Computed values

zinc-blende GaP, Au-on-Ga substitution, charge -1, spin 1/2, about Cs symmetry, nucleus: P with 3 Ga at 2.33 to 2.35 Å and 1 Au at 2.42 Å, with the most spin by HSE06 (remark: the isotropic part lacks core polarization) → isotropic component of the phosphorus-31 hyperfine tensor 279 MHz, dipolar ³¹P hyperfine coupling T (A∥ = A_iso + 2T) 103 MHz